Crystal & Symmetry & System & Method & Remark & Result \\
\hline
InAl7N8 (indium aluminum nitride) & No. 8 & iridium-on-aluminum substitution, an ordered alloy, on the 4b site with 4 N neighbours at a mean 1.90 Å & r2SCAN & this charge state isn't settled & Bader charge of the Ir atom in charge state -1 0.48 e; Bader charge of the Ir atom in charge state -2 -0.08 e \\
InN(0001) with co-adsorbed H on surrounding sites & - & reaction NH3(g) + CH3* → NH2* + CH4(g) (exchange with a surface group; the molecule's H atom bonds to the surface group's C atom, and the rest of the molecule stays on the surface) at a surface In atom, H on three top atoms in four, a neighbouring In bears H, 1.30 nm² cell & RPBE//r²SCAN+rVV10 & not checked against measurements & precursor-state adsorption energy before reaction (negative = bound) -0.92 eV; reaction energy after desorption of the gaseous product, relative to the separated reactants -0.65 eV; product-complex energy relative to the separated reactants (products adsorbed, not yet desorbed) -0.52 eV; E_des (product) -0.13 eV \\
the gas-phase reaction WO2Me2 → WO2Me + Me & - & - & a collision-limit estimate on ωB97M-V//PBE0-D3(BJ) & not checked against measurements & log10 of an upper bound on the high-pressure rate constant in s⁻¹ at 200 °C -19.2; log10 of an upper bound on the high-pressure rate constant in s⁻¹ at 300 °C -12.6; log10 of an upper bound on the high-pressure rate constant in s⁻¹ at 400 °C -8.0 \\
the reaction Ru(C6H6)(chd)(g) + 5 CH3CH(CH3)OH(g) → Ru(s) + 5 CH3C(CH3)O(g) + 6 C2H4(g) & - & chd: 1,3-cyclohexadiene & RPBE//rev-vdW-DF2 & this method missed its lab check, putting depositions too far uphill & reaction energy without zero-point or thermal corrections 2.17 eV; Gibbs free energy of reaction at 200 °C and 1 bar partial pressure of each gas -3.03 eV; Gibbs free energy of reaction at 300 °C and 1 bar partial pressure of each gas -3.97 eV; Gibbs free energy of reaction at 400 °C and 1 bar partial pressure of each gas -4.91 eV \\
indium-doped wurtzite AlN (16.7% of cation sites) with dopants filling consecutive basal planes in turn & - & stress-free, Al40In8N48 cell, uniform polarization reversal through the layered hexagonal structure & PBEsol & not checked against measurements & barrier height for polarization switching 288.7 meV per formula unit; end-point energy difference of the switching path (final minus initial) at fixed dopant arrangement 0.2 meV per formula unit; ferroelectric polarization Ps along c, half of the total reversal 2P_s 131.6 μC/cm2 \\
InAs & F-43m & C on In's site at the intrinsic stacking fault on (111), charge +1, relative to its site in the bulk on the polar fault's lower-energy side & HSE06 on r²SCAN geometries (VASP) & not checked against measurements; uncertain by about 0.005 eV from the potential step across the fault & E_seg (hexagonal stacking, 0.4 Å from the fault midplane toward the cation face) 0.010 eV; relative defect energy ΔE at a hexagonal (h) site 3.1 Å from the fault mid-plane towards the anion-polar face 0.076 eV; E_seg (cubic stacking, 4.0 Å from the fault midplane toward the cation face) -0.029 eV \\
amorphous InGaZnO4 (a-InGaZnO4) & - & O atom (bonded to 3 In and 1 Zn; 3.93 Å from the defect) at an O vacancy holding two H (charge +2; as one H on metal and a hydroxyl; the missing O was bonded to 2 Ga and 1 Zn; nearest metals Ga at 1.8 Å, Ga at 1.9 Å, Zn at 2.5 Å, Zn at 3.9 Å and Ga at 3.9 Å) & r2SCAN & such values missed their lab check; a learned potential made the glass & oxygen-17 quadrupolar coupling C_Q -2.36 MHz; quadrupole asymmetry parameter η 0.42 \\
gas-phase dissociative ionization e⁻ + SiCpCl → SiCl⁺ + Cp + 2 e⁻ & - & - & r²SCAN-D4//ωB97X-D3(BJ) & not checked against measurements & 0 K thermochemical limit for the reaction 10.55 eV \\
Si-I & - & substitutional rhodium atom, charge 0, spin 1/2, about C3v symmetry, nucleus: Si with 4 Si at 2.35 to 2.36 Å, 3.79 Å from the atom with the most spin, mean of 3 alike & HSE06 & sensitive to the k-mesh & N↑ − N↓ in the atom's Voronoi cell 0.027 electrons; net s-electron spin within the atom's projector augmented-wave sphere 0.003 electrons; local p-channel spin population (PAW-sphere projection) 0.010 electrons; integrated d spin density inside the atomic PAW sphere 0.001 electrons \\
YSi & Cmcm & interstitial Si & PBEsol + transition-state theory with r²SCAN vibrations & the same calculation in r2SCAN missed its lab check on diffusion in compounds; a lower path may exist & log₁₀ of the defect's own diffusivity parallel to c (cm²/s, not multiplied by defect concentration) at 300 °C -9.7 \\
gaseous diethyl ether (Et2O) & - & C atom (bonded to 3 H and C; one of 2 alike), isolated molecule & RPBE ΔSCF on r²SCAN+rVV10 geometries & - & C 1s photoelectron peak position on a vacuum-referenced binding-energy scale calibrated with one experimental line 290.59 eV; ΔEB(C 1s) relative to C bound to 4 H in CH4(g) -0.25 eV \\
gas-phase dissociative electron attachment e⁻ + InH2(tBu) → InH(tBu)⁻ + H & - & - & r²SCAN-D4//ωB97X-D3(BJ) & not checked against measurements & 0 K thermochemical limit for the reaction 1.47 eV \\
the reaction SiCH3* + H* → CH4* + Si* on Ir(111) & - & - & harmonic transition-state theory on optB88-vdW//rev-vdW-DF2 & the same calculation in rev-vdW-DF2 missed its lab check on barriers & log10 k_fwd (s⁻¹ per site, unit coverages) at 200 °C -10.2; log10 k_fwd (s⁻¹ per site, unit coverages) at 300 °C -6.1; log10 k_fwd (s⁻¹ per site, unit coverages) at 400 °C -3.3; base-10 logarithm of the per-site reverse rate constant in s⁻¹ at 300 °C and unit coverages -0.8 \\
tetragonal BaO3Ti & No. 99 & potassium-on-barium substitution, in the growth that favours it most, with chemical potentials relative to the elements of -2.27 eV for K and -5.61 eV for Ba & r²SCAN with HSE06 band edges & the perfect host is probably unstable at 0 K; not checked against measurements & defect formation energy at the valence band maximum (q = -1) 1.85 eV; defect formation energy at mid-gap 0.20 eV \\
the gas-phase dissociative electron attachment e⁻ + WCp2H2 → WCp2H + H⁻ & - & - & B2GP-PLYP-D3(BJ)//ωB97X-D3(BJ) & not checked against measurements & 0 K thermochemical limit for the reaction 2.62 eV \\
AlH3 adsorbed on Al-terminated γ-TiAl(110) & - & - & rev-vdW-DF2 & this method missed its lab check on binding energies & free energy of adsorption with harmonic vibrational contributions at 200 °C and 10 Pa -0.82 eV; free energy of adsorption with harmonic vibrational contributions at 300 °C and 10 Pa -0.58 eV; free energy of adsorption with harmonic vibrational contributions at 400 °C and 10 Pa -0.34 eV \\